{"formula": "cubic manganese iron germanide Mn₂FeGe", "sg": "F4̄3m", "xc": "DFT-PBEsol", "remark": "doubtful", "Debye temperature from elastic wave velocities [K]": 549.8}
{"formula": "orthorhombic magnesium scandium indium sulfide MgScInS₄", "sg": "Imma", "case": "S-site Se (Se_S) (next to 1 In, 2 Mg and 1 Sc), 1 out of 16", "xc": "DFT (LDA)", "remark": "doubtful: it includes the strain energy of another functional's geometry", "energy of substitution [eV]": 0.6}
{"formula": "MgScNiCu", "sg": "F-43m", "case": "(110) surface, 8.8 Å film", "xc": "r2SCAN+rVV10", "workfunction [eV]": 3.7}
{"formula": "inverse Heusler Fe₂CoSi", "sg": "F4̄3m", "xc": "DFT-r2SCAN", "electronic DOS in a window of about ±0.2 eV centered on the Fermi energy [states/eV per atom]": 0.522, "average v_F [10⁵ m/s]": 3.855, "spin polarisation in the vicinity of the Fermi level [%]": -9.16, "largest local spin magnetic moment μ_spin [μB]": 2.827}
{"formula": "rhombohedral magnesium mercury sulfide MgHgS₂", "sg": "R3̄m", "xc": "r2SCAN+D3(BJ)", "effective mass of electrons [m0]": 0.30}
{"formula": "orthorhombic intermetallic HfZrCu₆", "sg": "Pmm2", "case": "neutral Cu vacancy (V_Cu) (site 4 of 4), 32-atom supercell, elemental reference states", "xc": "DFT-r2SCAN", "energy of formation [eV]": 0.9}
{"formula": "tetragonal Cs₂HfBr₅I", "sg": "I4mm", "xc": "DFT-r2SCAN", "stiffness matrix element C33 [GPa]": 16.28, "stiffness matrix element C44 [GPa]": 7.69, "isotropic Poisson ratio (VRH)": 0.263, "isotropic aggregate V_P [km/s]": 2.019, "aggregate shear-wave velocity V_S [km/s]": 1.145, "Debye temperature from elastic wave velocities [K]": 112.4}
{"formula": "monoclinic lead cadmium selenide Pb₅CdSe₆", "sg": "C2/m", "case": "(010) face, thickness t = 12.8 Å", "xc": "DFT-HSE06", "calculated band-gap energy [eV]": 1.6}
{"formula": "Ca2Mn3ReO16", "sg": "Cm", "xc": "r2SCAN+rVV10", "alloy formation enthalpy from the P3̄m1 parent compounds CaMn₂O₈ and CaRe₂O₈ [meV/atom]": 0.912}
{"formula": "tetragonal sodium uranium oxide Na₄UO₅", "sg": "I4/m", "case": "(001) face, thickness t = 4.6 Å", "xc": "DFT-r2SCAN", "surface energy [J/m²]": 0.6}
{"formula": "beta-magnesium molybdate", "xc": "HLE17", "median optical excitation energy [eV]": 7.058}
{"formula": "Cu2Sb2S5", "case": "Sn substituting for Sb in a sheet, 1 in 8", "xc": "DFT (LDA)", "remark": "doubtful: it includes the strain energy of another functional's geometry", "energy of substitution [eV]": 0.0}
{"formula": "tetragonal Tl₂PtCl₅Br", "sg": "I4mm", "case": "neutral Pt vacancy (V_Pt), 36-atom supercell, elemental reference states", "xc": "DFT-HSE06", "energy of formation [eV]": 4.2}
{"formula": "trigonal chromium indium chloride Cr₂InCl₆", "sg": "P3̄1m", "case": "(112̄0) face, thickness t = 12.4 Å", "xc": "r2SCAN+rVV10", "calculated band-gap energy [eV]": 0.3}
{"formula": "orthorhombic KGeNO", "sg": "Pca2₁", "case": "(100) face, thickness t = 11.5 Å", "xc": "r2SCAN+rVV10", "surface energy [J/m²]": 1.1}
{"formula": "Hf3Zr2S2Se8", "sg": "Cm", "case": "sheet, 1 layer", "xc": "r2SCAN+rVV10", "calculated direct gap E_g,dir [eV]": 0.983}
{"formula": "tetragonal intermetallic MgNi₂Ga", "sg": "P4/mmm", "case": "(110) face, thickness t = 6.2 Å", "xc": "r2SCAN+rVV10", "surface energy [J/m²]": 1.5}
{"formula": "tetragonal niobium telluride Nb₅Te₄", "sg": "I4/m", "xc": "HSEsol", "electronic DOS in a window of about ±0.4 eV centered on the Fermi energy [states/eV per atom]": 0.472}
{"formula": "orthorhombic silver iron fluoride AgFeF₄", "sg": "Cmcm", "case": "Fe-site Mn (Mn_Fe), 1 out of 6", "xc": "DFT-PBEsol", "remark": "not the ground state", "net spin magnetic moment per cell [μB]": 27, "largest local spin magnetic moment μ_spin [μB]": 3.947}
{"formula": "Cr3WMo2C6", "sg": "P3m1", "case": "neutral Mo vacancy (site 1 of 2), 48-atom cell", "xc": "rev-vdW-DF2", "electronic DOS in a window of about ±0.4 eV centered on the Fermi energy [states/eV per atom]": 0.339}
{"formula": "tetragonal intermetallic Ir₈Ni", "sg": "I4/mmm", "xc": "N12", "lowest ω_opt(Γ) (< 0 if imaginary) [1/cm]": 105.4}
{"formula": "orthorhombic lanthanum tin selenide La₂SnSe₅", "sg": "Pbam", "xc": "DFT-HSE06", "calculated band-gap energy [eV]": 0.0, "observed": "La2SnSe5 (phase not stated): optical gap 1.65 eV"}
{"formula": "orthorhombic intermetallic CaSr₃Ni", "sg": "Fmm2", "xc": "DFT (LDA)", "average volume per atom [Å3/atom]": 36}
{"formula": "ScIn2Hf4N7", "sg": "C2/m", "case": "Al substituting for In, 1 in 4", "xc": "MACE-MPA-0 (machine-learned potential)", "energy of substitution [eV]": -2.6}
{"formula": "tetragonal ruthenium niobium oxide RuNbO₄", "sg": "I4₁md", "case": "(110) face, thickness t = 9.6 Å", "xc": "DFT-PBEsol", "total magnetic moment per atom [μ_B/atom]": 0.1}
{"formula": "monoclinic lanthanum tantalum niobium oxide La₂TaNbO₈", "sg": "C2", "case": "neutral Ta interstitial (Taᵢ), supercell size: 24 atoms", "xc": "DFT-r2SCAN", "net spin magnetic moment per cell [μB]": 1, "largest local spin magnetic moment μ_spin [μB]": 0.259}
{"formula": "tetragonal yttrium scandium antimonide Y₄ScSb₅", "sg": "I4/m", "case": "(100) face, thickness t = 9.6 Å", "xc": "DFT-PBEsol", "electronic DOS in a window of about ±0.2 eV centered on the Fermi energy [states/eV per atom]": 0.119}
{"formula": "orthorhombic BeZn₄Se₃Te₂", "sg": "Imm2", "xc": "PET-OMAD-S+D3(BJ) (machine-learned potential)", "polycrystalline shear modulus in the Voigt-Reuss-Hill approximation [GPa]": 28.20, "Young's modulus (Voigt–Reuss–Hill average) [GPa]": 73.86, "isotropic Poisson ratio (VRH)": 0.310, "isotropic aggregate V_P [km/s]": 4.271, "aggregate shear-wave velocity V_S [km/s]": 2.243, "Debye temperature from elastic wave velocities [K]": 264.2}
{"formula": "MgGa2Al2", "sg": "I4/mmm", "case": "(100) surface, 4.1 Å film", "xc": "DFT-PBEsol", "workfunction [eV]": 4.2}
{"formula": "B-type scandium oxide", "sg": "C2/m", "case": "Sc-site Cd (Cd_Sc) (site 2 of 3), 1 out of 18", "xc": "DFT-PBEsol", "energy of substitution [eV]": 8.2}
{"formula": "orthorhombic intermetallic Pt₃Ni", "sg": "Pmmm", "case": "(110) face, thickness t = 8.8 Å", "xc": "DFT-r2SCAN", "average nearest-neighbor distance [Å]": 2.675, "slab thickness d between the centres of the outermost atoms [Å]": 6.736, "shortest interatomic contact [Å]": 2.645}
{"formula": "RbLi2F3", "sg": "Immm", "case": "(100) surface, 9.6 Å film", "xc": "HISS", "calculated direct gap E_g,dir [eV]": 8.537}